Computed values

We ran derived from the RPA on formation and cohesion (on r2SCAN's orbitals) on Y₂LaH₆ (Immm, orthorhombic) and found that its E_form(RPA) normalised by the number of H atoms is -1.07 eV.